r²SCAN+rVV10 + harmonic transition-state theory on rescaled rev-vdW-DF2 geometries and vibrations gives S migration toward the Al-terminated (100) face of RuAl from below (1.4 S/nm², subsurface (≤ 2.15 Å deep) → surface, most stable site of each) (remark: not checked against measurements; a host atom moved far off its site; metastable, as a structure with a displaced host atom lies over 1 eV lower; the saddle leads to a state with a displaced host atom) a log10 of the rate constant in s⁻¹ (200 °C) of 1.3, a log10 of the rate constant in s⁻¹ (300 °C) of 3.3 and a log10 of the rate constant in s⁻¹ (400 °C) of 4.7.
transition-state theory on CCSD(T)//PBE0-D3(BJ) with Lindemann falloff predicts that the gas-phase reaction Al(CH3CH(CH3)O)(N(CH3)2)2 → AlH(N(CH3)2)2 + CH3C(CH3)O (remark: the same calculation in ωB97M-V missed its lab check on main-group rates; the saddle lies below the separated products) has a log10 of the rate constant in s⁻¹ (300 °C, in 100 Pa of N2) of -1.6.